Formula, Space group, Case, Functional, Electronic DOS in a window of about ±0.4 eV centered on the Fermi energy [states/eV per atom]
MoNi2Si3, Pmc2_1, "neutral nickel on the silicon site (9-fold site), 24-atom supercell", vdW-DF-cx, 0.502